Within r²SCAN+rVV10, tricarbonyl(trimethylenemethane)ruthenium adsorbed on a full inhibitor layer of p-toluidine (bound by toluidine → C7H8N* + ½ H2; 1.9 per nm²), less one molecule per cell, on clean (0001) surface of ruthenium (1.57 nm² supercell) is found to have a shortest carbon–ruthenium distance, from the molecule to the surface of 2.13 Å, a minimum adsorbate–surface Ru–Ru distance of 2.57 Å, a h(Ru) of the precursor above the uppermost heavy atom of the unperturbed layer of -0.8 Å and a total Bader charge of the adsorbed molecule of -1.46 e.